First-principles data

Q: What does r2SCAN meta-GGA give for a KGd2H2S2(01-12) slab (No. 166)?
A: The work function is 2.4 eV.